Calculated properties

r2SCAN+rVV10 predicts that the etch step (*O)ZrF3 + HF(g) → *OH + ZrF4(g) (HF breaking the last Zr-O back bond; once the site has reacted with 2 HF; Zr in place of the reacting Si atom; the site also has a dative bond to *OH) on α-cristobalite SiO2 cut along the (101) plane and hydroxylated to 4.9 Q³ Si–OH groups per nm² (1.63 nm² supercell) has a length of the newly formed O–H bond in the product of 0.96 Å.